Simulation summary

At the DFT-LDA level, a neutral N vacancy (next to 3 Si) in GeSi5N8 (I-4) (28-atom cell) (remark: doubtful) shows a total magnetic moment per cell of 0.436 Bohr magnetons and a maximum atom-resolved spin moment of 0.033 Bohr magnetons. At the DFT (PBEsol) level, neutral H in an interstitial position in AlN (calculated in a cell of 48 atoms) shows a total magnetic moment per cell of 1 Bohr magnetons and a maximum atom-resolved spin moment of 0.416 Bohr magnetons. At the DFT (r2SCAN) level, a neutral As-on-Al antisite (next to 1 As and 3 Bi) in Al2AsBi (P3m1) (36-atom cell) (remark: doubtful) shows a total magnetic moment per cell of 0.247 Bohr magnetons and a maximum atom-resolved spin moment of 0.038 Bohr magnetons. According to DFT-LDA, a neutral Al interstitial in Ga5AlSb6 (P3m1) (36-atom cell) (remark: doubtful) has a total magnetic moment per cell of 0.000 Bohr magnetons and a maximum atom-resolved spin moment of 0.000 Bohr magnetons. At the PW91 level, a Sb atom occupying a Se lattice site (site 1 of 3) in La3CuGeSe7 (P63, #173) (on 1 of 14 sublattice sites) shows a total magnetic moment per cell of 0.998 Bohr magnetons and a maximum atom-resolved spin moment of 0.438 Bohr magnetons. According to DFT (PBE), a neutral Ge vacancy defect in phenacite-type Ge3N4 (calculated in a cell of 28 atoms) has a total magnetic moment per cell of 4 Bohr magnetons and a maximum atom-resolved spin moment of 0.663 Bohr magnetons. According to DFT (r2SCAN), a Pb atom occupying an Ag lattice site in delafossite LuAgO2 (on 1 of 7 sublattice sites) has a total magnetic moment per cell of 1 Bohr magnetons and a maximum atom-resolved spin moment of 0.219 Bohr magnetons. According to DFT (PBEsol), a neutral Zn-on-Hf antisite in Cu2ZnHfS4 (I-4) (32-atom cell) has a total magnetic moment per cell of 0.007 Bohr magnetons and a maximum atom-resolved spin moment of 0.000 Bohr magnetons. According to optB86b-vdW, a neutral O vacancy (site 2 of 4) in ZrTi3O8 (P2/m) (48-atom cell) has a total magnetic moment per cell of 0.005 Bohr magnetons and a maximum atom-resolved spin moment of 0.001 Bohr magnetons. At the PBE+D3(BJ) level, a Zn atom occupying a Ga lattice site (site 7 of 8) in ordered GaTe0.5Se0.5 (P3m1, #156) (with 3.12% zinc) (remark: doubtful: the moment doesn't fit the electron count, so bands are partly filled on this k-mesh) shows a total magnetic moment per cell of 0.618 Bohr magnetons and a maximum atom-resolved spin moment of 0.033 Bohr magnetons. At the RPBE level, an O atom occupying a F lattice site in β-PbF2 (on 1 of 16 sublattice sites) shows a total magnetic moment per cell of 1 Bohr magnetons and a maximum atom-resolved spin moment of 0.386 Bohr magnetons. According to revPBE, a Sc atom occupying a Hf lattice site in anatase HfO2 (I41/amd, #141) (on 1 of 10 sublattice sites) has a total magnetic moment per cell of 1 Bohr magnetons and a maximum atom-resolved spin moment of 0.080 Bohr magnetons. At the DFT (PBE) level, a Cl atom occupying a Te lattice site (next to 1 Al and 3 Cr) in CuCr4AlTe8 (I-4m2, #119) (on 1 of 16 sublattice sites) (remark: doubtful: the moment doesn't fit the electron count, so bands are partly filled on this k-mesh) shows a total magnetic moment per cell of 24.89 Bohr magnetons and a maximum atom-resolved spin moment of 3.207 Bohr magnetons. At the PBE+D3 level, a neutral In vacancy (3-fold site) in In2CTe (R3m) (28-atom cell) shows a total magnetic moment per cell of 2.986 Bohr magnetons and a maximum atom-resolved spin moment of 0.703 Bohr magnetons. According to DFT (PBE), a Bi atom occupying a Sn lattice site in chalcopyrite ZnSnP2 (on 1 of 8 sublattice sites) (remark: doubtful) has a total magnetic moment per cell of 0.103 Bohr magnetons and a maximum atom-resolved spin moment of 0.017 Bohr magnetons. According to DFT (PBE), a neutral Ge vacancy defect in ordered Sn0.5Ge0.5O2 (Cmmm, #65) (calculated in a cell of 24 atoms) has a total magnetic moment per cell of 3.994 Bohr magnetons and a maximum atom-resolved spin moment of 0.472 Bohr magnetons. At the WC level, O substituting for N (next to 3 Zr) in Zr3Si3N8 (R3) (1 in 16) (remark: doubtful: the moment doesn't fit the electron count, so bands are partly filled on this k-mesh) shows a total magnetic moment per cell of 0.629 Bohr magnetons and a maximum atom-resolved spin moment of 0.053 Bohr magnetons. At the HSEsol level, Tl substituting for Cd in CdZnTe2 (P3m1) (1 in 9) (remark: doubtful) shows a total magnetic moment per cell of 1 Bohr magnetons. According to DFT (PBEsol), a S atom occupying a F lattice site (3-fold site) in cotunnite SrF2 (on 1 of 16 sublattice sites) has a total magnetic moment per cell of 1 Bohr magnetons and a maximum atom-resolved spin moment of 0.481 Bohr magnetons. At the LDA+U level, Ni substituting for Fe in KFeSe2 (C2/c) (1 in 8) shows a total magnetic moment per cell of 2 Bohr magnetons and a maximum atom-resolved spin moment of 3.557 Bohr magnetons. At the PBE+D3(BJ) level, a Se atom occupying an I lattice site in AgO4I (I-42m, #121) (on 1 of 4 sublattice sites) (remark: doubtful) shows a total magnetic moment per cell of 1 Bohr magnetons and a maximum atom-resolved spin moment of 0.158 Bohr magnetons. According to DFT (r2SCAN), V substituting for Se in glaserite-type K3NaSe2O8 (P-3m1) (1 in 6) has a total magnetic moment per cell of 1 Bohr magnetons and a maximum atom-resolved spin moment of 0.392 Bohr magnetons. According to DFT (PBEsol), an Al atom occupying a Ge lattice site (site 1 of 5) in ordered Si1.75Ge1.25N4 (P1, #1) (on 1 of 5 sublattice sites) (remark: doubtful) has a total magnetic moment per cell of 0.499 Bohr magnetons and a maximum atom-resolved spin moment of 0.103 Bohr magnetons. At the DFT (PBEsol) level, a neutral Cd vacancy defect in ordered Mg0.25Cd0.25Zn0.5S (P3m1, #156) ((0001)-oriented, in-plane biaxial strain of +1.5%, supercell size 32 atoms) (remark: doubtful: the moment doesn't fit the electron count, so bands are partly filled on this k-mesh) shows a total magnetic moment per cell of 0.710 Bohr magnetons and a maximum atom-resolved spin moment of 0.121 Bohr magnetons.